{"formula": "the reaction RhH(PF3)4* → RhH(PF3)3* + PF3* on Rh(111) precovered with 7.6 H per nm²", "case": "1.57 nm² cell", "xc": "rev-vdW-DF2", "remark": "this method missed its lab check on clean surfaces' barriers; it binds differently on the clean surface; the clean surface's value is doubtful", "energy of the transition state less that on the clean surface, both relative to the gas [eV]": -0.26}
{"formula": "reaction Mo(CH2CHCH2)Cp(CO)2* → MoCp(CO)2* + CH2CHCH2* on Mo(321) precovered with 10.8 H per nm²", "case": "1.67 nm² cell", "xc": "optB88-vdW//rev-vdW-DF2", "remark": "the same calculation in rev-vdW-DF2 missed its lab check on clean surfaces' barriers; the clean surface was searched harder than the layer; the clean surface's value is doubtful; it binds differently on the clean surface", "energy of the transition state less that on the clean surface, both relative to the gas [eV]": 2.66}
{"formula": "elementary step SiH2I2* → SiHI2* + H* on CoSi2(111) (Si termination) with acac pre-adsorbed at 3.4 per nm²", "case": "1.49 nm² cell, acac: acetylacetonate", "xc": "RPBE//rev-vdW-DF2", "remark": "the layer has a lower arrangement that the search missed; the surface itself rearranges; counts from the reactant's rearranged layer; the top may be too high, as its layer is in a higher form than the reactant's; the clean surface's cell may differ in width; the clean surface's value is doubtful", "energy of the transition state less that on the clean surface, both relative to the gas [eV]": 1.90}
{"formula": "reaction Ir(acac)(CO)2* → Ir(CH3C(O)CC(CH3)O)(CO)2* + H* on Ir(211) precovered with 2.2 Si per nm²", "case": "1.82 nm² cell, acac: acetylacetonate", "xc": "optB88-vdW//rev-vdW-DF2", "remark": "the same calculation in rev-vdW-DF2 missed its lab check on clean surfaces' barriers; it binds differently on the clean surface", "energy of the transition state less that on the clean surface, both relative to the gas [eV]": 0.56}
{"formula": "the reaction CH3OH* → CH3O* + H* on Ru(10-15) precovered with 1.8 (EtCp) per nm²", "case": "1.69 nm² cell", "xc": "RPBE//rev-vdW-DF2", "remark": "the clean surface's cell may differ in width", "energy of the transition state less that on the clean surface, both relative to the gas [eV]": 0.29}
{"formula": "the reaction SiH3Cl* → SiH3* + Cl* on Ni/Si-terminated NiSi(111) precovered with 1.3 iPr-amd per nm²", "case": "1.54 nm² cell, iPr-amd: N,N'-diisopropylacetamidinate", "xc": "optB88-vdW//rev-vdW-DF2", "remark": "the same calculation in rev-vdW-DF2 missed its lab check on clean surfaces' barriers; the clean surface was searched harder than the layer; only an estimate, as no saddle converged; the clean surface's cell may differ in width; it binds differently on the clean surface", "energy of the transition state less that on the clean surface, both relative to the gas [eV]": -0.35}
{"formula": "surface reaction TiI4(ad) → TiI3(ad) + I(ad) on the Si termination of C54-TiSi2(111) in the presence of 17.6 preadsorbed H atoms per nm²", "case": "1.36 nm² cell", "xc": "optB88-vdW//rev-vdW-DF2", "remark": "the same calculation in rev-vdW-DF2 missed its lab check on clean surfaces' barriers; the layer has a lower arrangement that the search missed; the saddle has no imaginary mode on a rigid slab; the surface itself rearranges; the layer rearranges into a lower form than its reference; the search may have missed a lower arrangement of the layer; may include a further rebuilding of the surface; it binds differently on the clean surface; the clean surface's value is doubtful", "energy of the transition state less that on the clean surface, both relative to the gas [eV]": 1.49}